Within DFT-PBEsol, rhombohedral Ba2Au in R-3m is found to have a second-order elastic constant C13 of 7.44 GPa, a second-order elastic constant C33 of 13.75 GPa, a second-order elastic constant C44 of 4.86 GPa, an intraband plasma frequency ω_p (isotropic average) of 3.009 eV, a ħω_p,ab of 2.934 eV and a c-axis Drude plasma frequency of 3.154 eV.

Within DFT-PBEsol, rhombohedral LiScSeTe in R3m is found to have a second-order elastic constant C13 of 23.96 GPa, a second-order elastic constant C33 of 66.78 GPa, a second-order elastic constant C44 of 23.72 GPa, a Voigt-Reuss-Hill Poisson ratio ν_VRH of 0.237, a v_L (polycrystal) of 4.128 km s⁻¹ and an isotropic aggregate V_S of 2.424 km s⁻¹.

tetragonal Sr3Sc2O6 in I4/mmm was studied in DFT-PBEsol, where its second-order elastic constant C13 equals 65.04 GPa, its second-order elastic constant C33 equals 184.4 GPa, its second-order elastic constant C44 equals 47.85 GPa, its Voigt-Reuss-Hill Poisson ratio ν_VRH equals 0.297, its v_L (polycrystal) equals 6.307 km s⁻¹ and its isotropic aggregate V_S equals 3.386 km s⁻¹.

Within DFT-PBEsol, ScZr2Al in I4/mmm is found to have a second-order elastic constant C13 of 65.72 GPa, a second-order elastic constant C33 of 122.3 GPa, a second-order elastic constant C44 of 63.70 GPa, an intraband plasma frequency ω_p (isotropic average) of 4.275 eV, a ħω_p,ab of 4.657 eV and a c-axis Drude plasma frequency of 3.384 eV.

tetragonal Mo2RhNi in P4/mmm was studied in DFT-PBEsol, where its second-order elastic constant C13 equals 216.6 GPa, its second-order elastic constant C33 equals 410.7 GPa, its second-order elastic constant C44 equals 171.0 GPa, its intraband plasma frequency ω_p (isotropic average) equals 5.992 eV, its ħω_p,ab equals 6.364 eV and its c-axis Drude plasma frequency equals 5.166 eV.

Within DFT-PBEsol, tetragonal ordered Rb1.5K0.5S in P-4m2 is found to have a second-order elastic constant C13 of 11.07 GPa, a second-order elastic constant C33 of 32.29 GPa, a second-order elastic constant C44 of 6.89 GPa, a Voigt-Reuss-Hill Poisson ratio ν_VRH of 0.303, a v_L (polycrystal) of 3.276 km s⁻¹ and an isotropic aggregate V_S of 1.741 km s⁻¹.

D022 TaPt3 in I4/mmm was studied in DFT-PBEsol, where its second-order elastic constant C13 equals 233.3 GPa, its second-order elastic constant C33 equals 419.5 GPa, its second-order elastic constant C44 equals 157.2 GPa, its Voigt-Reuss-Hill Poisson ratio ν_VRH equals 0.313, its v_L (polycrystal) equals 4.728 km s⁻¹ and its isotropic aggregate V_S equals 2.466 km s⁻¹.

Within DFT-HSE06, tetragonal rubidium tellurate (Rb2TeO4) in I4/mmm is found to have a second-order elastic constant C13 of 20.96 GPa, a second-order elastic constant C33 of 59.51 GPa, a second-order elastic constant C44 of 16.77 GPa, a Voigt-Reuss-Hill Poisson ratio ν_VRH of 0.231, a v_L (polycrystal) of 4.475 km s⁻¹ and an isotropic aggregate V_S of 2.647 km s⁻¹.

Within DFT-r2SCAN, tetragonal EuFeGe3 in I4mm is found to have a second-order elastic constant C13 of 48.85 GPa, a second-order elastic constant C33 of 133.5 GPa, a second-order elastic constant C44 of 34.64 GPa, a largest local magnetic moment (spin contribution) of 6.705 Bohr magnetons, a Voigt-Reuss-Hill Poisson ratio ν_VRH of 0.279 and a v_L (polycrystal) of 4.086 km s⁻¹.

rhombohedral CaMgBiCl in R-3m was studied in PBEsol+D3, where its second-order elastic constant C13 equals 28.12 GPa, its second-order elastic constant C33 equals 73.66 GPa, its second-order elastic constant C44 equals 28.79 GPa and its Voigt-Reuss-Hill Poisson ratio ν_VRH equals 0.279.

Within rVV10, trigonal ReWSe2Te2 in P3m1 is found to have a second-order elastic constant C13 of 19.93 GPa, a second-order elastic constant C33 of 53.30 GPa, a second-order elastic constant C44 of 15.56 GPa, a largest local magnetic moment (spin contribution) of 0.565 Bohr magnetons and a Voigt-Reuss-Hill Poisson ratio ν_VRH of 0.294.

rhombohedral Cs2AgCl in R3m was studied in DFT-PBEsol, where its second-order elastic constant C13 equals 7.72 GPa, its second-order elastic constant C33 equals 18.85 GPa, its second-order elastic constant C44 equals 6.91 GPa, its Voigt-Reuss-Hill Poisson ratio ν_VRH equals 0.323, its v_L (polycrystal) equals 2.021 km s⁻¹ and its isotropic aggregate V_S equals 1.034 km s⁻¹.

tetragonal Hf2MnFeRu4 in I4/mmm was studied in DFT-PBEsol, where its second-order elastic constant C13 equals 166.3 GPa, its second-order elastic constant C33 equals 331.8 GPa, its second-order elastic constant C44 equals 121.0 GPa, its largest local magnetic moment (spin contribution) equals 3.281 Bohr magnetons, its Voigt-Reuss-Hill Poisson ratio ν_VRH equals 0.293 and its v_L (polycrystal) equals 5.388 km s⁻¹.

tetragonal SrGaAlTe4 in P4/nbm was studied in DFT-PBEsol, where its second-order elastic constant C13 equals 15.49 GPa, its second-order elastic constant C33 equals 70.41 GPa, its second-order elastic constant C44 equals 17.47 GPa, its Voigt-Reuss-Hill Poisson ratio ν_VRH equals 0.248, its v_L (polycrystal) equals 3.100 km s⁻¹ and its isotropic aggregate V_S equals 1.795 km s⁻¹.

trigonal SrGe2Te3 in P-3m1 was studied in rev-vdW-DF2, where its second-order elastic constant C13 equals 32.76 GPa, its second-order elastic constant C33 equals 74.76 GPa, its second-order elastic constant C44 equals 45.35 GPa, its Voigt-Reuss-Hill Poisson ratio ν_VRH equals 0.223, its v_L (polycrystal) equals 3.930 km s⁻¹ and its isotropic aggregate V_S equals 2.347 km s⁻¹.

Within DFT-PBEsol, tetragonal Cs2Sr2PAs in P4mm is found to have a second-order elastic constant C13 of 13.74 GPa, a second-order elastic constant C33 of 34.96 GPa, a second-order elastic constant C44 of 4.27 GPa, a Voigt-Reuss-Hill Poisson ratio ν_VRH of 0.309, a v_L (polycrystal) of 2.825 km s⁻¹ and an isotropic aggregate V_S of 1.485 km s⁻¹.

Within DFT-HSE06, Zr2VGa3 in R-3m is found to have a second-order elastic constant C13 of 66.35 GPa, a second-order elastic constant C33 of 253.2 GPa, a second-order elastic constant C44 of 100.7 GPa, a largest local magnetic moment (spin contribution) of 1.961 Bohr magnetons, a Voigt-Reuss-Hill Poisson ratio ν_VRH of 0.196 and a v_L (polycrystal) of 5.857 km s⁻¹.

AgCaSbO4 in I-4 was studied in DFT-PBEsol, where its second-order elastic constant C13 equals 41.93 GPa, its second-order elastic constant C33 equals 36.54 GPa, its second-order elastic constant C44 equals 5.64 GPa, its Voigt-Reuss-Hill Poisson ratio ν_VRH equals 0.454, its v_L (polycrystal) equals 3.236 km s⁻¹ and its isotropic aggregate V_S equals 0.938 km s⁻¹.

KAcPb2Se4 in I4/mmm was studied in DFT-PBEsol, where its second-order elastic constant C13 equals 13.42 GPa, its second-order elastic constant C33 equals 102.9 GPa, its second-order elastic constant C44 equals 12.41 GPa, its Voigt-Reuss-Hill Poisson ratio ν_VRH equals 0.284, its v_L (polycrystal) equals 3.386 km s⁻¹ and its isotropic aggregate V_S equals 1.861 km s⁻¹.

rhombohedral La2BCl in R-3m was studied in DFT-PBEsol, where its second-order elastic constant C13 equals 40.59 GPa, its second-order elastic constant C33 equals 63.42 GPa, its second-order elastic constant C44 equals 41.10 GPa, its intraband plasma frequency ω_p (isotropic average) equals 1.806 eV, its ħω_p,ab equals 1.949 eV and its c-axis Drude plasma frequency equals 1.480 eV.

K3In2Cl5 in I4/mmm was studied in DFT-PBEsol, where its second-order elastic constant C13 equals 8.04 GPa, its second-order elastic constant C33 equals 45.66 GPa, its second-order elastic constant C44 equals 4.55 GPa, its Voigt-Reuss-Hill Poisson ratio ν_VRH equals 0.321, its v_L (polycrystal) equals 3.323 km s⁻¹ and its isotropic aggregate V_S equals 1.708 km s⁻¹.

Within DFT-PBEsol, CsIrSe2 in R3m is found to have a second-order elastic constant C13 of 35.71 GPa, a second-order elastic constant C33 of 85.80 GPa, a second-order elastic constant C44 of 28.74 GPa, a Voigt-Reuss-Hill Poisson ratio ν_VRH of 0.272, a v_L (polycrystal) of 3.662 km s⁻¹ and an isotropic aggregate V_S of 2.050 km s⁻¹.

Within optPBE-vdW, KMg4PAs2 in P4/mmm is found to have a second-order elastic constant C13 of 8.84 GPa, a second-order elastic constant C33 of 45.55 GPa, a second-order elastic constant C44 of 2.39 GPa and a Voigt-Reuss-Hill Poisson ratio ν_VRH of 0.317.

Within DFT-PBEsol, tetragonal ordered Mg0.2Zn0.8O in I-4m2 is found to have a second-order elastic constant C13 of 125.8 GPa, a second-order elastic constant C33 of 161.2 GPa, a second-order elastic constant C44 of 66.17 GPa, a Voigt-Reuss-Hill Poisson ratio ν_VRH of 0.366, a v_L (polycrystal) of 6.131 km s⁻¹ and an isotropic aggregate V_S of 2.816 km s⁻¹.